DFT results

We ran DFT (PBEsol) on ZnSe (P42/mnm) and found that its highest zone-center phonon frequency of the computed cell is 233.0 cm^-1.
We ran DFT (r2SCAN) on ordered Mg0.5Zn0.5Hf0.5Ti0.5N2 (#10) and found that its highest zone-center phonon frequency of the computed cell is 702.7 cm^-1.
We ran PET-OMAD-S (machine-learned potential) on Ta3TiCo2 (#42) and found that its highest zone-center phonon frequency of the computed cell is 281.2 cm^-1 and its alloy formation enthalpy from the I4/mcm parent compounds Ta2Co and Ti2Co is 7.309 meV per atom.
When Ca2La4Sn2CN (I4/mmm) is calculated with PET-MAD-S 1.6 (machine-learned potential), the highest zone-center phonon frequency of the computed cell is 402.8 cm^-1.
When In5AlP2As4 (#146) is calculated with hybrid DFT (HSE06), the highest zone-center phonon frequency of the computed cell is 378.0 cm^-1.
We ran DFT (LDA) on Sr3SiO (#74) and found that its highest zone-center phonon frequency of the computed cell is 364.7 cm^-1.
When ordered Rb0.5Cs0.5AgTe (#12) is calculated with hybrid DFT (HSE06), the highest zone-center phonon frequency of the computed cell is 138.0 cm^-1.
When BaSr2Mn2O8 (R3m) is calculated with DFT (r2SCAN), the highest zone-center phonon frequency of the computed cell is 882.5 cm^-1 and the largest on-site spin moment is 1.540 μB.
We ran DFT (r2SCAN) on CsRbSnBrCl3I2 (#5) and found that its highest zone-center phonon frequency of the computed cell is 278.2 cm^-1.
When Co2SbAsS2 (#4) is calculated with hybrid DFT (HSE06), the highest zone-center phonon frequency of the computed cell is 406.6 cm^-1 and the alloy formation enthalpy from the Pca21 parent compounds CoAsS and CoSbS is 23.53 meV per atom.
We ran DFT (PBEsol) on ordered Zn0.25Cd0.75Se (#38) and found that its highest zone-center phonon frequency of the computed cell is 207.4 cm^-1 and its alloy formation enthalpy from the P42/mnm parent compounds CdSe and ZnSe is 11.88 meV per atom.
We ran DFT (r2SCAN) on CsAt (Pm-3m) and found that its highest zone-center phonon frequency of the computed cell is 56.78 cm^-1.
When WSb2 (I4/mcm) is calculated with MACE-MPA-0 (machine-learned potential), the highest zone-center phonon frequency of the computed cell is 165.1 cm^-1.
When LaPbS2Cl (#11) is calculated with DFT (PBEsol), the highest zone-center phonon frequency of the computed cell is 278.6 cm^-1.
We ran DFT (r2SCAN) on SrSn2Se3 (#71) and found that its highest zone-center phonon frequency of the computed cell is 172.6 cm^-1.
We ran hybrid DFT (HSE06) on SrCu2Te2 (#69) and found that its highest zone-center phonon frequency of the computed cell is 145.3 cm^-1.
When MgCdPt2In2 (P-4m2) is calculated with PET-OMAD-S (machine-learned potential), the highest zone-center phonon frequency of the computed cell is 236.2 cm^-1 and the alloy formation enthalpy from the F-43m parent compounds MgPtIn and CdPtIn is -3.352 meV per atom.
When ordered Ba0.5Sr0.5O2 (#65) is calculated with DFT (r2SCAN), the highest zone-center phonon frequency of the computed cell is 928.6 cm^-1.
When Sr2PbO4 (Cmce) is calculated with DFT (r2SCAN), the highest zone-center phonon frequency of the computed cell is 643.2 cm^-1.
We ran hybrid DFT (HSE06) on ordered CsK0.5Rb0.5AgSb (#6) and found that its highest zone-center phonon frequency of the computed cell is 183.9 cm^-1 and its alloy formation enthalpy from the Ama2 parent compounds CsRbAgSb and CsKAgSb is -0.066 meV per atom.
We ran DFT (PBEsol) on Mg5CdTe2SSe3 (#25) and found that its highest zone-center phonon frequency of the computed cell is 289.6 cm^-1.
We ran PBEsol+D3(BJ) on CuHg2AlSe4 (#121) and found that its highest zone-center phonon frequency of the computed cell is 354.5 cm^-1.
We ran DFT (PBEsol) on Cs2RhF5 (#123) (remark: doubtful: differences from other cells or methods may come from unequal k-meshes, smearings or other settings) and found that its highest zone-center phonon frequency of the computed cell is 504.8 cm^-1.
We ran DFT (r2SCAN) on ordered LaSe1.5S0.5 (#44) and found that its highest zone-center phonon frequency of the computed cell is 400.6 cm^-1 and its alloy formation enthalpy from the Immm parent compounds LaSe2 and LaS2 is 28.44 meV per atom.